DFT results

At the rev-vdW-DF2 level, the reaction NiCp2(g) + 4 SiH2I2(g) → NiSi2(s) + 2 CpH(g) + 2 SiI4(g) + 3 H2(g) (remark: this method missed its lab check, putting depositions too far uphill) shows an electronic reaction energy of -2.34 eV, a reaction free energy with each gas at 1 bar (200 °C) of -3.03 eV, a reaction free energy with each gas at 1 bar (300 °C) of -3.18 eV and a reaction free energy with each gas at 1 bar (400 °C) of -3.33 eV. At the rev-vdW-DF2 level, the reaction Ru(chd)(CO)3(g) + 6 Al(CH3)3(g) → RuAl6(s) + chd(g) + 3 CO(g) + 18 CH3(g) (chd: 1,3-cyclohexadiene) (remark: this method missed its lab check, putting depositions too far uphill) shows an electronic reaction energy of 32.80 eV, a reaction free energy with each gas at 1 bar (200 °C) of 21.57 eV, a reaction free energy with each gas at 1 bar (300 °C) of 19.58 eV and a reaction free energy with each gas at 1 bar (400 °C) of 17.62 eV. At the optB88-vdW//rev-vdW-DF2 level, the reaction TiCpCl3(g) + 5 AlH3(N(CH3)3)(g) → Al3Ti(s) + AlCp(g) + AlCl3(g) + 5 N(CH3)3(g) + 15/2 H2(g) (remark: this method missed its lab check, putting depositions too far uphill) shows an electronic reaction energy of 1.92 eV, a reaction free energy with each gas at 1 bar (200 °C) of -3.34 eV, a reaction free energy with each gas at 1 bar (300 °C) of -4.35 eV and a reaction free energy with each gas at 1 bar (400 °C) of -5.36 eV. At the rev-vdW-DF2 level, the reaction RuCp2(g) + 10 (CH3)2NNH2(g) → Ru(s) + 10 CH3NCH2(g) + 10 HCN(g) + 15 H2(g) (remark: this method missed its lab check, putting depositions too far uphill) shows an electronic reaction energy of 17.29 eV, a reaction free energy with each gas at 1 bar (200 °C) of -4.15 eV, a reaction free energy with each gas at 1 bar (300 °C) of -7.69 eV and a reaction free energy with each gas at 1 bar (400 °C) of -11.27 eV. According to optB88-vdW//rev-vdW-DF2, the reaction 7/3 Al(CH3CH(CH2)CH3)3(g) + 1/3 [CuI]3(g) → CuAl2(s) + 1/3 AlI3(g) + 7 CH3C(CH2)CH3(g) + 7/2 H2(g) (remark: this method missed its lab check, putting depositions too far uphill) has an electronic reaction energy of 3.87 eV, a reaction free energy with each gas at 1 bar (200 °C) of -2.80 eV, a reaction free energy with each gas at 1 bar (300 °C) of -3.98 eV and a reaction free energy with each gas at 1 bar (400 °C) of -5.17 eV. At the rev-vdW-DF2 level, the reaction Rh(CH2CHCHCH2)Cp(g) + 2 HCHO(g) → Rh(s) + 9/2 C2H2(g) + 2 CO(g) + 3 H2(g) (remark: this method missed its lab check, putting depositions too far uphill) shows an electronic reaction energy of 10.20 eV, a reaction free energy with each gas at 1 bar (200 °C) of 4.64 eV, a reaction free energy with each gas at 1 bar (300 °C) of 3.67 eV and a reaction free energy with each gas at 1 bar (400 °C) of 2.69 eV. According to r2SCAN+rVV10//rev-vdW-DF2, the reaction Ir(acac)(CO)2(g) + 2 AlI3(g) → IrAl(s) + Al(acac)I2(g) + 2 CO(g) + 2 I2(g) (acac: acetylacetonate) (remark: this method missed its lab check, putting depositions too far uphill) has an electronic reaction energy of 0.84 eV, a reaction free energy with each gas at 1 bar (200 °C) of -0.38 eV, a reaction free energy with each gas at 1 bar (300 °C) of -0.61 eV and a reaction free energy with each gas at 1 bar (400 °C) of -0.83 eV. At the r2SCAN+rVV10//rev-vdW-DF2 level, the reaction Ir(acac)3(g) + 9/8 AlH3(N(CH3)3)(g) → Ir(s) + 9/8 AlH2(acac)(g) + 15/4 CH3CHO(g) + 33/16 C2H4(g) + 9/8 HCN(g) (acac: acetylacetonate) (remark: this method missed its lab check, putting depositions too far uphill) shows an electronic reaction energy of 3.12 eV, a reaction free energy with each gas at 1 bar (200 °C) of -2.43 eV, a reaction free energy with each gas at 1 bar (300 °C) of -3.47 eV and a reaction free energy with each gas at 1 bar (400 °C) of -4.50 eV. According to rev-vdW-DF2, the reaction Mo(PhMe)2(g) + 14 HCOOH(g) → Mo(s) + 28 CO(g) + 22 H2(g) (remark: this method missed its lab check, putting depositions too far uphill) has an electronic reaction energy of 34.38 eV, a reaction free energy with each gas at 1 bar (200 °C) of 5.23 eV, a reaction free energy with each gas at 1 bar (300 °C) of 0.35 eV and a reaction free energy with each gas at 1 bar (400 °C) of -4.55 eV. According to RPBE//rev-vdW-DF2, the reaction Ta(CH3)3Cl2(g) + 7 SiH4(g) → TaSi2(s) + 3 SiH3CH3(g) + 2 SiH3Cl(g) + 13/2 H2(g) (remark: this method missed its lab check, putting depositions too far uphill) has an electronic reaction energy of -2.81 eV, a reaction free energy with each gas at 1 bar (200 °C) of -4.60 eV, a reaction free energy with each gas at 1 bar (300 °C) of -4.95 eV and a reaction free energy with each gas at 1 bar (400 °C) of -5.32 eV. According to optB88-vdW//rev-vdW-DF2, the reaction 13/3 TiSi2(s) + Ti(N(CH3)2)3Cp(g) → 26/3 SiC(s) + 7/3 TiC(s) + 3 TiN(s) + 23/2 H2(g) (remark: this method missed its lab check, putting depositions too far uphill) has an electronic reaction energy of -10.76 eV, a reaction free energy with each gas at 1 bar (200 °C) of -18.32 eV, a reaction free energy with each gas at 1 bar (300 °C) of -19.36 eV and a reaction free energy with each gas at 1 bar (400 °C) of -20.41 eV. At the RPBE//rev-vdW-DF2 level, the reaction Ta(N(CH3)2)5(g) + 3 AlH3(N(CH3)3)(g) → Al3Ta(s) + 3 N(CH3)3(g) + 5 CH3NCH2(g) + 7 H2(g) (remark: this method missed its lab check, putting depositions too far uphill) shows an electronic reaction energy of 3.30 eV, a reaction free energy with each gas at 1 bar (200 °C) of -4.97 eV, a reaction free energy with each gas at 1 bar (300 °C) of -6.47 eV and a reaction free energy with each gas at 1 bar (400 °C) of -7.99 eV. At the RPBE//rev-vdW-DF2 level, the reaction Mo(s) + MoBr4(g) → 2 MoBr2(s) (remark: this method missed its lab check, putting depositions too far uphill) shows an electronic reaction energy of -1.09 eV, a reaction free energy with each gas at 1 bar (200 °C) of 0.12 eV, a reaction free energy with each gas at 1 bar (300 °C) of 0.36 eV and a reaction free energy with each gas at 1 bar (400 °C) of 0.59 eV. According to optB88-vdW//rev-vdW-DF2, the reaction 26 NiSi(s) + Ni(dmap)2(g) → 27/2 Ni2Si(s) + 1/2 Si3N4(s) + SiO2(s) + 10 SiC(s) + 12 H2(g) (dmap: 1-dimethylamino-2-propoxide) (remark: this method missed its lab check, putting depositions too far uphill) has an electronic reaction energy of -8.70 eV, a reaction free energy with each gas at 1 bar (200 °C) of -17.24 eV, a reaction free energy with each gas at 1 bar (300 °C) of -18.49 eV and a reaction free energy with each gas at 1 bar (400 °C) of -19.74 eV. At the optB88-vdW//rev-vdW-DF2 level, the reaction MoO2Cl2(g) + 5 SiH3Cl(g) → MoSi2(s) + SiCl2(g) + 2 SiO(g) + 5 H2(g) + 5 HCl(g) (remark: this method missed its lab check, putting depositions too far uphill) shows an electronic reaction energy of 5.60 eV, a reaction free energy with each gas at 1 bar (200 °C) of 1.29 eV, a reaction free energy with each gas at 1 bar (300 °C) of 0.46 eV and a reaction free energy with each gas at 1 bar (400 °C) of -0.37 eV. At the optB88-vdW//rev-vdW-DF2 level, the reaction [RuCl2(CO)3]2(g) + 26/3 SiH2I2(g) → Ru2Si3(s) + 13/3 SiI4(g) + 4/3 SiHCl3(g) + 6 CO(g) + 8 H2(g) (remark: this method missed its lab check, putting depositions too far uphill) shows an electronic reaction energy of 0.07 eV, a reaction free energy with each gas at 1 bar (200 °C) of -5.93 eV, a reaction free energy with each gas at 1 bar (300 °C) of -7.04 eV and a reaction free energy with each gas at 1 bar (400 °C) of -8.16 eV.